Computed values

Nb3Ag2(110) slab (#139), 7.1 Å thick by DFT-r2SCAN → average distance from each atom to its closest neighbor 2.744 Å, separation of the film's two opposite outermost atomic planes 4.839 Å, closest atom–atom distance 2.675 Å
Au3InSbBi (P21/m), (010) surface, 6.1 Å film by DFT-PBEsol → average distance from each atom to its closest neighbor 2.720 Å, separation of the film's two opposite outermost atomic planes 5.128 Å, closest atom–atom distance 2.666 Å
rock-salt ZnO(110) slab (#225), 9.1 Å thick by DFT-r2SCAN → average distance from each atom to its closest neighbor 2.046 Å, separation of the film's two opposite outermost atomic planes 7.449 Å, closest atom–atom distance 2.023 Å
VIr3In2(101) slab (#123), 11.2 Å thick by DFT-PBEsol → average distance from each atom to its closest neighbor 2.610 Å, separation of the film's two opposite outermost atomic planes 10.47 Å, closest atom–atom distance 2.433 Å
Zr4NS, (110)-cut slab, thickness ≈ 8 Å, indexed as {100} in the underlying tetragonal cell, O substituted for the outermost S by DFT-PBEsol → average distance from each atom to its closest neighbor 2.201 Å, z_max − z_min of the atomic positions 6.974 Å, distance from a substituent to the closest unsubstituted atom of the slab 2.022 Å
MoSi2(001) slab (#62), 8.4 Å thick by DFT-r2SCAN → average distance from each atom to its closest neighbor 2.483 Å, separation of the film's two opposite outermost atomic planes 6.871 Å, closest atom–atom distance 2.439 Å
Cs2NaTiBr6(110) slab (#225), 11.5 Å thick by DFT-r2SCAN → average distance from each atom to its closest neighbor 2.842 Å, separation of the film's two opposite outermost atomic planes 11.40 Å, closest atom–atom distance 2.493 Å
GdCuO2 (R-3m), (11-20) surface, 7.2 Å film by DFT-PBEsol → average distance from each atom to its closest neighbor 1.886 Å, separation of the film's two opposite outermost atomic planes 5.190 Å, closest atom–atom distance 1.778 Å
Fe2Pd8Au, (001)-cut slab, film thickness ~12 Å, plane indexed on the ordered lattice, Pt replacing the outermost Pd atoms by DFT-PBEsol → average distance from each atom to its closest neighbor 2.600 Å, z_max − z_min of the atomic positions 11.09 Å, distance from a substituent to the closest unsubstituted atom of the slab 2.606 Å
Fe3Al5(110) slab (#123), 10.4 Å thick by DFT-r2SCAN (remark: doubtful) → average distance from each atom to its closest neighbor 2.458 Å, separation of the film's two opposite outermost atomic planes 8.881 Å, closest atom–atom distance 2.398 Å
Pt6Ni5Zn(001) slab (#71), 17.2 Å thick by DFT-PBEsol → average distance from each atom to its closest neighbor 2.581 Å, separation of the film's two opposite outermost atomic planes 15.20 Å, closest atom–atom distance 2.529 Å
BaRh2GeP, (100)-cut slab, ca. 8 Å thick, outermost rhodium exchanged for iridium by DFT-PBEsol → average distance from each atom to its closest neighbor 2.510 Å, z_max − z_min of the atomic positions 6.759 Å, distance from a substituent to the closest unsubstituted atom of the slab 2.261 Å